Formula; Symmetry; System; Theory; Remark; Result
La3NiAl5; P31m; neutral Ni-on-Al antisite (9-fold site), 27-atom cell, from the pure elements; r²SCAN; -; formation energy E_f 0.07 eV
hexagonal YSi2; -; Gd(Y) defect, 1 in 8; PBEsol+U; -; "N(E) within ~0.4 eV of E_F 0.524 states/eV per atom; spin polarization around the Fermi energy 0.09 %; total magnetic moment per cell 7.127 Bohr magnetons; max. atomic spin moment m_s 6.919 Bohr magnetons"
In3Al2PAs4; Imm2; -; MACE-MPA-0 (machine-learned potential); -; cell volume per atom 26.3 Å³/atom
tetragonal MgY2Al; P4/mmm, no. 123; Sn(Al) defect, 1 in 8; r2SCAN+SOC; doubtful: it includes the strain energy of another functional's geometry; substitutional energy -0.83 eV
thortveitite (O7Sc2Si2); -; Na replacing Sc, 1/6 substitution; r²SCAN; -; "total magnetic moment per cell 2 Bohr magnetons; max. atomic spin moment m_s 0.282 Bohr magnetons"
Ni3InAl2; P4/mmm; (110) surface, 4.1 Å film; DFT-LDA; -; N(E) within ~0.2 eV of E_F 0.784 states/eV per atom
monoclinic Li8Pb3; C2/m, no. 12; -; r2SCAN+rVV10+SOC; -; E_f -0.41 eV/atom
kyanite (Al2SiO5); P-1; Mg substituting for Al (site 2 of 4), 1 in 8; SCAN; -; "total magnetic moment per cell 1 Bohr magnetons; max. atomic spin moment m_s 0.120 Bohr magnetons"
tetragonal ZrTi3Mn2; P4/mmm, no. 123; Fe(Mn) defect, 1 in 8; vdW-DF-cx; doubtful: it includes the strain energy of another functional's geometry; substitutional energy -0.37 eV
orthorhombic In5GaP5As; Pmm2, no. 25; V(P)^{0} defect (site 3 of 5), 24-atom cell, from the pure elements; MACE-MPA-0 (machine-learned potential); -; formation energy E_f 1.98 eV
tetragonal La2Ni4GeSb3; P-4m2, no. 115; Bi(Sb) defect (4-fold site), 1 in 12; HSE; doubtful: it includes the strain energy of another functional's geometry; substitutional energy 0.90 eV
BaMg2MnSe4; Cmcm; -; r²SCAN; -; "length of lattice vector a 4.124 angstrom; lattice parameter b 13.86 angstrom; c 13.90 angstrom"
rhombohedral Fr3Cu3Sb2; R-3m, no. 166; -; GGA-PBEsol; -; "hole effective mass m_h* harmonically averaged over directions 0.667 m_0; shear modulus (VRH average) 5.67 GPa; Hill Young's modulus E_H 15.44 GPa; single-crystal elastic constant C11 27.45 GPa; single-crystal elastic constant C12 11.94 GPa; single-crystal elastic constant C13 13.39 GPa"
tetragonal Pt9Sn2Bi; P4/mmm, no. 123; V(Pt)^{0} defect (site 1 of 4), 24-atom cell, from the pure elements; PET-OMat-S (machine-learned potential); -; formation energy E_f 0.28 eV
cubic Laves phase ScNi2; -; -; vdW-DF-cx; -; N(E) within ~0.4 eV of E_F 0.788 states/eV per atom
cubic FeCo7; Fm-3m, no. 225; V(Fe)^{0} defect, 32-atom cell; TM; -; "N(E) within ~0.4 eV of E_F 0.952 states/eV per atom; spin polarization around the Fermi energy -67.59 %; total magnetic moment per cell 56.36 Bohr magnetons; max. atomic spin moment m_s 2.692 Bohr magnetons"
tetragonal TaMo2MnRu2; I4/mmm, no. 139; -; MACE-MPA-0 (machine-learned potential); doubtful: the cell and its end members may not have kept one structure; mixing energy relative to Ta3MnRu2 and Mo3MnRu2 in the P4/mmm structure 34.59 meV/atom
Hf2Zr2O; P4/mmm; neutral Hf vacancy (14-fold site), 40-atom cell; r²SCAN; -; "mean radial displacement of the defect's first coordination shell (positive outward) 0.059 angstrom; maximum displacement of a host atom from its unrelaxed position 0.063 angstrom"
TiSn2Pt2Se10; C2/m; sheet, 1 layer; rVV10; -; cleavage energy 0.42 J/m2
hexagonal TaRuGe; P-6m2, no. 187; -; GGA-PBEsol; -; Debye temperature Θ_D from the average sound velocity 364.1 K
triclinic Pd5Se; P-1, no. 2; -; HSE; -; calculated band gap 0.00 eV
monoclinic Y3CoTe; P2_1/m, no. 11; (010) surface, 9.7 Å film; GGA-PBEsol; -; N(E) within ~0.2 eV of E_F 0.945 states/eV per atom
monoclinic CdInGaO4; Cm, no. 8; V(Cd)^{0} defect, 28-atom cell, from the pure elements; BEEF-vdW; doubtful: it includes the strain energy of another functional's geometry; formation energy E_f 4.19 eV
tetragonal InGaAl2N4; I-4, no. 82; V(Ga)^{0} defect, 32-atom cell; r²SCAN; doubtful: the cell, or its vacuum, may be too small for this result; "total magnetic moment per cell 0.999 Bohr magnetons; max. atomic spin moment m_s 0.180 Bohr magnetons"